first transition state in the aqueous cleavage of the Zr-N bond of ZrF3-NH2 (a cluster model of the oxidised surface of a nitride of Zr) by HF with H3O⁺, 3 further explicit waters, etchant at 1 mol/L, its parts already together, a path on which the metal first binds the new group; at this point: Zr-F forms and H transfer by ωB97M-V/SMD//B3LYP-D4 → bond order (Wiberg) of the Zr–N linkage to the departing fragment 0.41, charge of the central Zr in Knizia's intrinsic atomic orbital scheme 1.86 e, IAO atomic charge on the departing N atom -0.77 e, bond order (Wiberg) of the nascent Zr–F bond 0.11